Calculated properties

Crystal, Symmetry, Case, Functional, Remark, Result
InSiTe3, P-31m, "Rh substituting for In, 1 in 6", HSE06, -, computed widest band gap in the vicinity of the Fermi level 1.044 eV; computed E_LUMO − E_HOMO 1.044 eV
Hg2Al7InSb8Te2, Pm, -, PET-OMAD-S (machine-learned potential), -, formation enthalpy -0.12 eV atom⁻¹
BiIn(010) slab, "Pmmn, #59", d_slab = 16.9 Å, HSE06, -, density of states within about 0.2 eV of the Fermi energy 0.398 states/eV per atom
MnV₂Ti₂, "Fmmm, #69", -, r2SCAN, -, mean atomic volume 14.0 Å³/atom
CuPt₂Co(112̄0) slab, "R3̄m, #166", d_slab = 13.4 Å, PBEsol, -, total magnetic moment per atom 0.59 Bohr magnetons per atom
ordered PbSe₀.₇₅Te₀.₂₅(100) slab, "Imm2, #44", d_slab = 9.3 Å, HISS+SOC, -, computed lowest direct band-gap energy E_dir 0.414 eV
Pb₂CaSrTe₄, "P2/m, #10", "neutral native Pb interstitial, 32-atom supercell, referenced to the pure elements", PBEsol, -, formation energy 2.32 eV
double perovskite CaHe₂ZrF₆, -, -, HSE06, -, formation enthalpy -3.22 eV atom⁻¹
CrAs₂, "Pnn2, #34", "neutral As-site vacancy, 36-atom supercell", SCAN+rVV10, "doubtful: the moment doesn't fit the electron count, so bands are partly filled on this k-mesh", computed E_LUMO − E_HOMO 0.000 eV
FeRuSrGe₂, "I4̄m2, #119", "neutral Fe-site vacancy, 25-atom supercell, referenced to the pure elements", PBEsol, -, formation energy 0.88 eV
delafossite CuLaO₂, -, "vanadium atom occupying a Cu lattice site, 1 in every 8 substituted", r2SCAN, "doubtful: differences from other cells or methods may come from unequal k-meshes, smearings or other settings", highest spin magnetic moment among all atomic sites 1.482 Bohr magnetons
YZnNiGe2, I-4m2, -, SevenNet-l3i5 (machine-learned potential), -, lowest ω_opt(Γ) (< 0 if imaginary) -32.55 cm⁻¹
PtSeTe, C2/m, -, HSE06, -, density of states within about 0.4 eV of the Fermi energy 0.256 states/eV per atom
Sn₃Ti₃Zr₂Hf, "Amm2, #38", -, PBEsol, -, "density of states within about 0.4 eV of the Fermi energy 0.738 states/eV per atom; E_mix (ref. ZrTiSn and HfTiSn, both P6̄2m) 0.142 meV per atom"
PbF₃, "Fm3̄m, #225", -, PBEsol, -, formation enthalpy -2.10 eV atom⁻¹
AlB2-type VB2, P6/mmm, "Br substituting for B, 1 in 16", r2SCAN, -, "doped-site bond distance d_avg, averaged over the 3 nearest neighbours 2.418 angstrom; per-atom volume change ΔV/V0 14.04 %"
Ta12FeOsRu2, Cm, -, optPBE-vdW, -, "density of states within about 0.4 eV of the Fermi energy 0.679 states/eV per atom; E_mix (ref. Ta₆FeRu and Ta₆OsRu, both C2/m) 0.581 meV per atom"
Cd₄Pt₂Sr, "P4₂/mnm, #136", "neutral Sr-site vacancy, 28-atom supercell, referenced to the pure elements", r2SCAN+SOC, doubtful: it includes the strain energy of another functional's geometry, formation energy 3.73 eV
NiIrGe₂Si₂, "R3̄m, #166", "neutral Si-on-Ir antisite, 24-atom supercell, referenced to the pure elements", r2SCAN, -, formation energy 2.18 eV
AlAg₄Au₅, "P4/mmm, #123", "Pb atom occupying an Al lattice site, 1 in every 4 substituted", BEEF-vdW, doubtful: it includes the strain energy of another functional's geometry, substitutional energy 2.19 eV
MnPd3Al4, P4/mmm, "(110) surface, 8.4 Å film", PBEsol, -, total magnetic moment per atom 0.34 Bohr magnetons per atom
CoTeS, "P3m1, #156", -, rMS-RPBEl, -, density of states within about 0.2 eV of the Fermi energy 0.444 states/eV per atom; Fermi velocity averaged over the Fermi surface 5.453 10⁵ m/s
Sn₅TeSe₅, "P1̄, #2", "As atom occupying a Se lattice site (site 1 of 3), 1 in every 15 substituted", r2SCAN+D3(BJ)-ATM, "doubtful: the cells may differ in a second way, such as a distortion that only some of them made, so their differences needn't come from the stated change", density of states within about 0.4 eV of the Fermi energy 0.320 states/eV per atom
CdBa, "Pm3̄m, #221", -, PBEsol, -, mean atomic volume 35.7 Å³/atom
Sn₂Au₄La₃(010) slab, "C2/m, #12", d_slab = 9.4 Å, HSE03, doubtful: it includes the strain energy of another functional's geometry, E_surf 1.05 J m⁻²
Ni₃V(100) slab, "Pmmn, #59", d_slab = 6.1 Å, r2SCAN, -, mean nearest-neighbour (NN) spacing 2.404 angstrom; slab thickness between the outermost nuclei 4.054 angstrom; shortest interatomic distance 2.383 angstrom
AlCuCr(001) slab, "P4/nmm, #129", d_slab = 8.4 Å, r2SCAN+rVV10, -, work function 4.89 eV
BaPtGa3, I4mm, -, r2SCAN, -, density of states within about 0.2 eV of the Fermi energy 0.455 states/eV per atom
Co₃Rh, "P6₃/mmc, #194", "neutral H interstitial defect, 24-atom supercell", PBEsol, -, density of states within about 0.4 eV of the Fermi energy 1.134 states/eV per atom; spin polarisation of the electronic states near the Fermi level -11.67 %; total spin moment per cell 33.41 Bohr magnetons; highest spin magnetic moment among all atomic sites 1.724 Bohr magnetons
CoC₁₄N₂H₁₈O₅, "Pm, #6", "F atom occupying an O lattice site (site 1 of 5), 1 in every 5 substituted", rVV10, -, total spin moment per cell 2 Bohr magnetons; highest spin magnetic moment among all atomic sites 2.224 Bohr magnetons
CrWMn₆, "Amm2, #38", -, r2SCAN, doubtful, density of states within about 0.4 eV of the Fermi energy 0.830 states/eV per atom; spin polarisation of the electronic states near the Fermi level 31.15 %; highest spin magnetic moment among all atomic sites 3.705 Bohr magnetons
Ni₂Nb(100) slab, "Cmcm, #63", d_slab = 7.8 Å, r2SCAN, -, density of states within about 0.2 eV of the Fermi energy 1.026 states/eV per atom